Relaxed structures from a DFT study of the gas-phase protolysis Sn(CH3O)(CH3)3 + CH3OH → Sn(CH3O)2(CH3)2 + CH4

They can include metastable forms and fragments. Learned potentials proposed many of the starting structures.

The reactants' complex (5 C, 16 H, 2 O and 1 Sn atoms, singlet), relaxed in ωB97X-D3(BJ):
24
pbc="F F F"
Sn -0.494 -0.838 0.316
C -2.466 -1.643 0.278
H -3.191 -0.89 0.621
H -2.534 -2.518 0.943
H -2.741 -1.961 -0.738
C 0.109 -0.196 2.24
H 1.188 0.007 2.238
H -0.116 -0.961 2.997
H -0.428 0.727 2.502
C 0.902 -2.034 -0.741
H 1.087 -2.98 -0.21
H 1.845 -1.476 -0.825
H 0.526 -2.266 -1.748
C -1.287 0.828 -1.979
H -0.792 0.132 -2.684
H -1.267 1.833 -2.433
H -2.347 0.522 -1.889
O -0.643 0.87 -0.724
C 2.31 2.352 0.511
H 3.317 2.22 0.938
H 2.311 3.286 -0.081
H 1.596 2.475 1.347
O 2.019 1.217 -0.28
H 1.096 1.294 -0.597
